DFT results

rhombohedral PbCdTi$_{2}$O$_{6}$ (R$\bar{3}$, no. 148)
functional: DFT-r2SCAN
modulus of elasticity in shear: 28 GPa
E-modulus: 68 GPa

C15 HfW$_{2}$ (Fd$\bar{3}$m, no. 227)
functional: DFT-r2SCAN
modulus of elasticity in shear: 102.7 GPa
E-modulus: 268 GPa

B20 PtAl (P213)
functional: DFT-r2SCAN
modulus of elasticity in shear: 83.6 GPa
E-modulus: 221 GPa

tetragonal Pt$_{2}$HgZn (P4/mmm, no. 123)
functional: DFT-r2SCAN
modulus of elasticity in shear: 45 GPa
E-modulus: 125 GPa

cubic LiNbOsSn (F$\bar{4}$3m, no. 216)
functional: DFT-r2SCAN
modulus of elasticity in shear: 81 GPa
E-modulus: 212 GPa

tetragonal BaRh$_{2}$SnGe (P4/nmm, no. 129)
functional: DFT-r2SCAN
modulus of elasticity in shear: 33 GPa
E-modulus: 83 GPa

W3NiB3H (Cmcm)
functional: DFT-r2SCAN
modulus of elasticity in shear: 148 GPa
E-modulus: 385 GPa

monoclinic WRh$_{6}$Pt$_{2}$Zn (P2/m, no. 10)
functional: DFT-r2SCAN
modulus of elasticity in shear: 113 GPa
E-modulus: 296 GPa

orthorhombic Pr$_{2}$SiB$_{5}$ (Cmmm, no. 65)
functional: DFT-PBE
modulus of elasticity in shear: 117 GPa
E-modulus: 274 GPa

La3ZnBr3 (Pm-3m)
functional: DFT-r2SCAN
modulus of elasticity in shear: 24 GPa
E-modulus: 62 GPa

monoclinic HoAu$_{4}$ (P2$_{1}$/m, no. 11)
functional: DFT-PBE
modulus of elasticity in shear: 24 GPa
E-modulus: 68 GPa

orthorhombic BaAg$_{2}$SnSe$_{4}$ (I222, no. 23)
functional: r2SCAN+rVV10
modulus of elasticity in shear: 15 GPa
E-modulus: 40 GPa

Ta2Ru5SnB2 (P4/mbm)
functional: DFT-PBE
modulus of elasticity in shear: 136 GPa
E-modulus: 348 GPa

cubic Cs$_{2}$KSrF$_{6}$ (Fm$\bar{3}$m, no. 225)
functional: DFT-r2SCAN
modulus of elasticity in shear: 13 GPa
E-modulus: 33 GPa

hexagonal BaTa$_{2}$Se$_{4}$ (P$\bar{6}$m2, no. 187)
functional: r2SCAN+rVV10
modulus of elasticity in shear: 36.2 GPa
E-modulus: 93 GPa

tetragonal PdAu$_{2}$Ga$_{6}$ (I4/mmm, no. 139)
functional: DFT-r2SCAN
modulus of elasticity in shear: 18 GPa
E-modulus: 50 GPa

PbHfS3 (Pnma)
functional: DFT-r2SCAN
modulus of elasticity in shear: 39 GPa
E-modulus: 102 GPa

EuNbO3 (Pm-3m)
functional: DFT-PBE
modulus of elasticity in shear: 72 GPa
E-modulus: 190 GPa

cubic NiSiSe (P2$_{1}$3, no. 198)
functional: DFT-PBE
modulus of elasticity in shear: 71 GPa
E-modulus: 176 GPa

rhombohedral RbCd$_{2}$Zn$_{2}$Sb$_{3}$ (R$\bar{3}$m, no. 166)
functional: r2SCAN+rVV10
modulus of elasticity in shear: 17 GPa
E-modulus: 44 GPa

α-thorium dicarbide
functional: DFT-r2SCAN
modulus of elasticity in shear: 51 GPa
E-modulus: 135 GPa

rhombohedral GdMg$_{4}$ (R$\bar{3}$m, no. 166)
functional: DFT-PBE
modulus of elasticity in shear: 19 GPa
E-modulus: 48 GPa

tetragonal EuBi$_{3}$O$_{4}$Cl$_{3}$ (I4mm, no. 107)
functional: r2SCAN+rVV10
modulus of elasticity in shear: 32.7 GPa
E-modulus: 84 GPa

trigonal CsLiNb$_{2}$O$_{6}$ (P$\bar{3}$, no. 147)
functional: r2SCAN+rVV10
modulus of elasticity in shear: 25 GPa
E-modulus: 65 GPa